Simulation summary

Y2CuZn [P4/mmm] / r2SCAN meta-GGA / dNN(Y–Cu): 3.04 Å / dNN(Y–Zn): 3.04 Å
YSc2Mg [I4/mmm] / r2SCAN meta-GGA / electric field gradient (EFG) Vzz at yttrium nuclei: 0.57 ×10²¹ V/m² / quadrupole asymmetry parameter for yttrium: 0.00 / electric field gradient (EFG) Vzz at magnesium nuclei: -0.44 ×10²¹ V/m² / quadrupole asymmetry parameter for magnesium: 0.00 / Mg quadrupolar coupling constant CQ (absolute value): 2.12 MHz / max. NQR freq. (Mg): 0.637 MHz